Computed values

PbCdSSe in R3m, (11-20) surface, 6.0 Å film by HSE06@PBE -> theoretical lowest direct band-gap energy E_dir 2.547 eV
TaNbN2 in P-3m1, no. 164, (10-10) slab, 10.0 Å film by PBE -> DOS within ~0.2 eV of E_F 0.375 states/eV per atom
CoNiB2 in Amm2, no. 38, (010) slab, 7.2 Å film by r2SCAN (remark: doubtful: it includes the strain energy of another functional's geometry) -> surface energy σ 2.99 J/m²
Ti3Ag in Pm-3m, no. 221, (111) slab, 9.3 Å film by SevenNet-l3i5 (machine-learned potential) -> surface energy σ 0.97 J/m²
GeSe2, Al substituting for Ge in a sheet, 25% Al by PBEsol -> work function 5.25 eV
stishovite (silica) by SevenNet-l3i5+D3(BJ) (machine-learned potential) -> enthalpy of formation -2.73 eV/atom; vs lab value: formation enthalpy -874.4 kJ/mol, or -3.0207 eV/atom (stishovite, 298 K)
YAl5N6 in P3m1, no. 156, Pb_Al (site 2 of 5), 1 in 15 by PBE -> net spin magnetic moment per cell 1 μB, largest on-site spin moment 0.096 μB
KCaCO3F in P-6m2, no. 187, Na_K, 1 in 4 by MACE-MPA-0 (machine-learned potential) -> ΔE_sub 0.37 eV